Calculated properties

Formula	Symmetry	System	Method	Remark	Result	expt.
trigonal SrOsFeO<sub>6</sub>	P-31m	-	HSE06	not the ground state	max. atomic spin moment m<sub>s</sub> 2.767 μB	-
tetragonal NpSi<sub>3</sub>	P4/mmm	+2.4% equibiaxial strain in (001)	HSE06	-	magnetic moment 0.0 μB per atom	-
tetragonal WCr<sub>2</sub>PtN	P4/mmm	-	PBEsol+DMFT	-	calculated band gap E<sub>g</sub> 0.0 eV	-
Ge2Cu3ZnO6	P4mm	on the lattice of Ge2Sn3ZnO6	LDA	-	calculated band gap E<sub>g</sub> 0.0 eV	-
triclinic C<sub>5</sub>H<sub>5</sub>N<sub>3</sub>O	P-1	under 8 GPa	LDA	-	calculated lowest direct bandgap 1.743 eV	-
monoclinic In<sub>2</sub>Ga<sub>2</sub>Te<sub>3</sub>Se<sub>3</sub>	Cm	-	PBEsol+D3	doubtful: it includes the strain energy of another functional's geometry	formation energy -0.4 eV per atom	-
trigonal CdSiSe	P3m1	under 1 GPa	r2SCAN	-	unit-cell parameter c 5.343 Å; calculated density 5.746 g/cm³; ⟨d<sub>NN</sub>⟩ 2.660 Å; mean Cd-site bond distance (CN = 6) 2.887 Å	-
orthorhombic MgCd<sub>4</sub>Zn<sub>2</sub>Te<sub>7</sub>	Imm2	-1% strain applied along the [100] axis	PBEsol	-	directionally averaged hole effective mass (harmonic mean) 0.197 m_e; strain energy 0.512 meV per atom; stress along the uniaxial loading direction (positive for tension) -0.452 GPa	-
monoclinic ZrTiS<sub>4</sub>	C2/m	-	LDA	-	formation energy -1.5 eV per atom	-
cubic MgBe<sub>3</sub>Se<sub>4</sub>	P-43m	-	rSCAN	-	directionally averaged hole effective mass (harmonic mean) 0.453 m_e	-
C7H6ClNO2	P-1	-	r2SCAN	doubtful	directionally averaged hole effective mass (harmonic mean) 4.135 m_e	-
monoclinic Co<sub>4</sub>Pd<sub>3</sub>	C2/m	ferromagnetic order	PBEsol	-	mean atomic volume 12 Å³ per atom	-
monoclinic Mo<sub>4</sub>CoNi<sub>3</sub>Si<sub>4</sub>	Pm	-	PBEsol	-	calculated band gap E<sub>g</sub> 0.0 eV	-
orthorhombic Mg<sub>4</sub>La<sub>4</sub>BiAs<sub>3</sub>O<sub>2</sub>	Amm2	lattice parameters set to Mg<sub>4</sub>La<sub>4</sub>BiSb<sub>3</sub>O<sub>2</sub> values	r²SCAN+D3(BJ)-ATM	-	electronic density of states near the Fermi level (within about 0.4 eV) 0.460 states/eV per atom	-
tetragonal Rh<sub>8</sub>Cu	I4/mmm	under 16 GPa	r2SCAN	-	mean atomic volume 13 Å³ per atom	-
rhombohedral ZnGa<sub>2</sub>SnO<sub>6</sub>	R3	+1% strain applied along the [11-20] axis	r2SCAN	-	electron effective mass 0.23 m_e	-
rhombohedral ZrSn<sub>2</sub>S<sub>6</sub>	R-3	-	LDA	doubtful: the gap is so narrow that the bands may be inverted	directionally averaged hole effective mass (harmonic mean) 0.630 m_e	-
trigonal Mn<sub>2</sub>RuC<sub>6</sub>As<sub>6</sub>	P-31m	-	PBEsol	not the ground state	mean atomic volume 20 Å³ per atom	-
trigonal HgBe<sub>7</sub>S<sub>5</sub>Se<sub>3</sub>	P3m1	-	HSE06+BSE	-	ground-state direct-exciton binding energy 0.367 eV; E<sub>X</sub> (lowest bright state) 1.707 eV	-
tetragonal Zn<sub>2</sub>SiO<sub>4</sub>	I4/mmm	-	B3LYP	-	calculated lowest direct bandgap 4.336 eV	Zn2SiO4 (willemite, R-3): band gap = 5.4 eV
Au8In	I4/mmm	-0.75% uniaxial strain along [110]	PBEsol	doubtful	electronic density of states near the Fermi level (within about 0.2 eV) 0.331 states/eV per atom	-
trigonal Cd<sub>5</sub>ZnSe<sub>4</sub>Te<sub>2</sub>	P3m1	-	PET-OMat-S+D3(BJ) (machine-learned potential)	-	wavenumber of the lowest-lying optical phonon at the Brillouin zone centre (negative if imaginary) 18.69 cm⁻¹	-
cubic ScAgCd<sub>2</sub>	Fm-3m	-	r2SCAN	-	wavenumber of the lowest-lying optical phonon at the Brillouin zone centre (negative if imaginary) 105.8 cm⁻¹	-
elpasolite Cs<sub>2</sub>NaSmCl<sub>6</sub>	-	-	PBEsol+SOC	-	max. atomic spin moment m<sub>s</sub> 4.975 μB; highest atom-resolved orbital moment m<sub>L</sub> in absolute value 2.442 μB	-
tetragonal Ba<sub>2</sub>Ga<sub>3</sub>Al<sub>4</sub>Ge	P-4m2	(001)-plane biaxial strain: +4.5%, cell clamped out of plane	r2SCAN	-	electronic density of states near the Fermi level (within about 0.2 eV) 0.263 states/eV per atom; strain energy 34.24 meV per atom; average in-plane normal stress (+ tensile, − compressive) 4.740 GPa	-
orthorhombic Lu<sub>3</sub>NbO<sub>7</sub>	Pnma	-	r2SCAN	-	polycrystalline transverse sound velocity 3.097 km s⁻¹; Debye characteristic temperature from elastic data 439.8 K	-
rhombohedral Sc<sub>2</sub>In<sub>2</sub>AlN<sub>5</sub>	R-3m	25% unlike-species pairs, R-3m ordering	MACE-MPA-0 (machine-learned potential)	-	B<sub>0</sub> 190 GPa	-
orthorhombic Ba<sub>2</sub>CuO<sub>3</sub>	Immm	(001)-plane biaxial strain: -2.4%, cell clamped out of plane	r2SCAN	-	⟨d<sub>NN</sub>⟩ 2.185 Å; smallest first-neighbour distance of copper 1.925 Å; largest Cu–ligand distance in the first coordination shell 2.009 Å	-
rhombohedral CsPrS<sub>2</sub>	R-3m	under 1 GPa	PBEsol+U	doubtful: the cell isn't fully relaxed	mean atomic volume 30 Å³ per atom	-
orthorhombic TiV<sub>2</sub>Ga<sub>3</sub>	Cmmm	-	MACE-MPA-0 (machine-learned potential)	-	B<sub>0</sub> 137 GPa	-
Sn3Cu2AgS8	R-3m	-	r²SCAN+SOC	-	formation energy -0.4 eV per atom	-
tetragonal Rh<sub>2</sub>CoGe	I4/mmm	-	LDA	-	electronic density of states near the Fermi level (within about 0.2 eV) 1.037 states/eV per atom; mean Fermi speed 2.594 10⁵ m/s; spin polarisation near the Fermi level -24.85 %; G<sub>H</sub> 91.95 GPa; isotropic Young's modulus in the Voigt–Reuss–Hill (VRH) scheme 245.9 GPa; c<sub>11</sub> 327.8 GPa	-